Calculated properties

1. anatase-phase TiO2 with 1 Sc substituted for Ti and 1 H inserted interstitially in a cell of 8 formula units, configuration: lowest energy found, stress: zero, space group: Cm, axes: ideal anatase with a ≤ b: DFT (LDA) (remark: not checked against measurements) lattice constant a 3.756 Å, lattice constant b 3.769 Å, lattice constant c 9.594 Å, volume per formula unit 33.95 Å³, largest deviation of a cell angle from 90° 0.1 degrees
2. layered hexagonal (held flat) Al0.67Sc0.33N with Mg on 2.08% of the cation sites and Hf on 2.08% of the cation sites, stress-free, one quasi-random Al30Sc16HfMgN48 cell: r2SCAN+rVV10 (remark: not checked against measurements) lattice constant a 3.443 Å, lattice constant c 4.301 Å
3. w-Zn0.750Ca0.250O with a 180° domain wall on (10-10), inversion boundary IDB* with zigzag structure, one sample of random alloy disorder on 216 sites: r2SCAN+rVV10 lattice constant a (of a single domain) 3.376 Å, lattice constant c (of a single domain) 5.180 Å
4. (Zn, Zr)-codoped w-AlN with Zn on 16.7% and Zr on 16.7% of cation sites, (0001) film, εxx = εyy = -3%, single SQS cell (Al32Zn8Zr8N48): r2SCAN+rVV10 (remark: not checked against measurements) lattice constant a 3.124 Å, lattice constant c 5.192 Å
5. wurtzite Al0.75Sc0.25N with 8.33% Y on the cation sublattice, (0001) film, εxx = εyy = 0%, single SQS cell (Al32Sc12Y4N48): r2SCAN+rVV10 (remark: not checked against measurements) lattice constant a 3.284 Å, lattice constant c 5.032 Å
6. Al-substituted rutile TiO2 (16-f.u. supercell, 2 Al_Ti, 1 oxygen vacancy), lowest arrangement found, (110) film at -2% biaxial strain, space group Fmm2, the ideal rutile cell's axes a ≤ b: DFT (LDA) (remark: not checked against measurements; the rutile cell can't hold a distortion that may lower it; for one orientation of the dopants) lattice constant a 4.525 Å, lattice constant b 4.525 Å, lattice constant c 2.854 Å, volume per formula unit 29.18 Å³, largest deviation of a cell angle from 90° 3.0 degrees
7. wurtzite AlN with Mg on 12.5% of the cation sites and Hf on 12.5% of the cation sites, stress-free, one quasi-random Al36Mg6Hf6N48 cell: r2SCAN+rVV10 (remark: not checked against measurements) lattice constant a 3.209 Å, lattice constant c 4.998 Å
8. Pca2₁ Hf0.25Zr0.75O2 with 3.12% Ca on cation sites, compensated by vacancies on 1.56% of O sites, cell and ions relaxed to zero stress, single Zr24Hf7CaO63 SQS cell: DFT (r2SCAN) (remark: not checked against measurements) lattice constant a 5.280 Å, lattice constant b 5.066 Å, lattice constant c 5.108 Å
9. Al0.67Sc0.33N with 16.7% cation-site La doping in the layered-hexagonal (h-BN-type) phase, layers held planar, on a wurtzite-phase (0001) template at -2% epitaxial strain, single quasirandom Al24Sc16La8N48 supercell: r2SCAN+rVV10 (remark: not checked against measurements) lattice constant a 3.348 Å, lattice constant c 5.020 Å
10. polar orthorhombic (Pca21) HfO2 with Gd on 12.5% of the cation sites and compensating vacancies on 3.12% of the O sites, (001) film at 0% biaxial strain, one quasi-random Hf28Gd4O62 cell: r2SCAN+rVV10 (remark: not checked against measurements) lattice constant a 5.256 Å, lattice constant b 5.065 Å, lattice constant c 5.120 Å
11. h-BN-like GaN with 12.5% Zr and 4.17% compensating vacancies on the cation sublattice, constrained to be planar, cell and ions relaxed to zero stress, single Ga40Zr6N48 SQS cell: r2SCAN+rVV10 (remark: not checked against measurements) lattice constant a 3.355 Å, lattice constant c 4.709 Å
12. the 180° domain wall on (10-10) in wurtzite Al0.870B0.130N, the zigzag inversion boundary IDB*, one random arrangement of 216 sites: r2SCAN+rVV10 lattice constant a (of a single domain) 3.042 Å, lattice constant c (of a single domain) 4.867 Å